First-principles data

Mg5Rh4Ga2(0 0 1) surface [#2] (thickness t = 14.9 Å) was studied in DFT-PBEsol, where its calculated energy band gap equals 0.00 eV.
Within hybrid DFT (HSE06), the (11-20) surface of K6O2Se [P-31m] (3.4 Å film) is found to have a calculated energy band gap of 1.64 eV.
Within hybrid DFT (HSE06), a film with its surfaces parallel to the (110) planes of RhCo (approximately 9 Å thick, {100} in cubic notation, with niobium replacing the outermost cobalt) is found to have a calculated energy band gap of 0.00 eV.
In2SiS [#115] was studied in PBE0+SOC, where its calculated energy band gap equals 1.40 eV.
The (11-20) surface of CuCoS2 [R-3m] (11.6 Å film) was studied in HISS, where its calculated energy band gap equals 1.75 eV.
Within r2SCAN+D3(BJ)+SOC, a (1 0 0) slab of caesium calcium bromide (CsCaBr3) [#63] (thickness t = 8.6 Å) is found to have a calculated energy band gap of 4.12 eV.
The (100) surface of RhPdAs [P4/nmm] (7.7 Å film) was studied in r2SCAN+D3(BJ)-ATM, where its calculated energy band gap equals 0.00 eV.
BiVO4 [C2] was studied in MS2, where its calculated energy band gap equals 3.14 eV.
Within hybrid DFT (HSE06), Ru4Ta3NbC6 [P1] is found to have a calculated energy band gap of 0.00 eV.
Within hybrid DFT (HSE06), the (10-10) surface of UCuGa [P63/mmc] (4.0 Å film) is found to have a calculated energy band gap of 0.00 eV.
AgInSn2(1 1 0) surface [#123] (thickness t = 9.3 Å) was studied in optB88-vdW, where its calculated energy band gap equals 0.00 eV.
Within DFT (r2SCAN), Sc6RuGa2(10-10) surface [#189] (thickness t = 19.8 Å) is found to have a calculated energy band gap of 0.00 eV.
A sheet of GeSb2SeTe3 [Pm] (1 layer) was studied in DFT (LDA), where its calculated energy band gap equals 0.31 eV.
FeCoNi3(1 1 0) surface [#107] (thickness t = 3.5 Å) was studied in HISS, where its calculated energy band gap equals 0.00 eV.
A nanosheet of Sn2TeSe6 [#12] (thickness of 2 layers) was studied in TASK, where its calculated energy band gap equals 0.90 eV.
A film with its surfaces parallel to the (11-20) planes of Rb3HCl2 (approximately 9 Å thick, {110} in cubic notation, with cesium replacing the outermost rubidium) was studied in DFT-PBEsol, where its calculated energy band gap equals 2.77 eV.
Within HISS, LaScAgGa(1 1 0) surface [#216] (thickness t = 5.1 Å) (remark: doubtful: the gap is so narrow that the bands may be crossed or inverted) is found to have a calculated energy band gap of 0.14 eV.
Within DFT (r2SCAN), a film with its surfaces parallel to the (110) planes of Y2CuGa (~7 Å thick, outermost Ga replaced by In) is found to have a calculated energy band gap of 0.00 eV.
Ba8Ca(1 0 0) surface [#139] (thickness t = 19.1 Å) was studied in hybrid DFT (HSE06), where its calculated energy band gap equals 0.00 eV.
Within r2SCAN+D3(BJ), Y4RuCu2Zn(11-20) surface [#166] (thickness t = 12.2 Å) is found to have a calculated energy band gap of 0.00 eV.
WMo2Ru3(11-20) surface [#187] (thickness t = 6.9 Å) was studied in DFT-PBEsol, where its calculated energy band gap equals 0.00 eV.
Within SCAN+rVV10, Au2Ag3 [#166] is found to have a calculated energy band gap of 0.00 eV.
FrGaS2(0 0 1) surface [#15] (thickness t = 5.4 Å) was studied in DFT (r2SCAN), where its calculated energy band gap equals 3.27 eV.
KGeO6I [#149] was studied in hybrid DFT (HSE06), where its calculated energy band gap equals 4.79 eV.